{"compound": "gas-phase dissociation Ir(C5Me5)(C2H4)2 → Ir(C2H4)2 + C5Me5", "method": "PBE0-D3(BJ)//ωB97X-D3(BJ)", "remark": "not checked against measurements", "bond dissociation energy at 0 K [eV]": 3.83}